a free-standing (001) film of 6 cation layers cut from brookite (Pbca) TiO2 (indexed on a 9.2 × 5.4 × 5.1 Å cell, with 5 HF taken up on each face per 50 Å² cell) was studied in r2SCAN on r2SCAN+rVV10 geometries (remark: not checked against measurements; these methods wrongly put other TiO2 phases below rutile), where its excess energy over bulk rutile (space group P42/mnm) and isolated HF at 0 K equals -329.3 meV per cation and its excess energy of the underlying bulk polymorph over bulk rutile (P42/mnm) equals -28.7 meV per cation. GaEt3 adsorbed on AlN(0001), with NH2 on three in four of the top Al atoms and NH3 on the rest (associative (non-dissociative) adsorption at 1.00 nm⁻²) was studied in r2SCAN+rVV10 (remark: the slab has an unscreened polarization field), where its net charge of the adsorbed species by Bader partitioning equals -0.10 e and its ΔE_vac on adsorption equals 0.77 eV. C replacing O near the amorphous SiO₂/amorphous InGaZnO₄ interface (structural model 2) (distance from interface 1 into the amorphous InGaZnO₄: 2.0 Å) was studied in HISS (remark: one site in one model; the glass itself may hold the carrier; includes a wider rearrangement of the stack; an unsure charge correction; the same calculation in HSE06 missed its lab check), where its +4/+1 CTL referenced to the VBM of amorphous InGaZnO₄ equals 3.33 eV. Within rev-vdW-DF2, Al(CH₂CHCH₂)I(ads) on RhAl(110) with Al/Rh termination is found to have a net charge of the adsorbed species by Bader analysis of 0.50 e, an adsorption-induced work function change at a coverage of one adsorbate per 1.01 nm² of -0.70 eV and a highest harmonic wavenumber of the adsorbate of 3082 cm-1.